Calculated properties

Within r2SCAN molecular dynamics, the recoil ejection of OH from the surface of hydroxylated monoclinic HfO2(001), with 7.6 bridging OH per nm² (kick along the outward normal to the group OH as a whole, which has 2 O-Hf bonds to the surface and whose O lies 0.51 Å below the highest atom, 1.06 nm² cell at 0 K, one trajectory after a recoil of 7.952 eV) is found to have an OH displacement along the outward normal at t = 56.94 fs of 3.53 Å.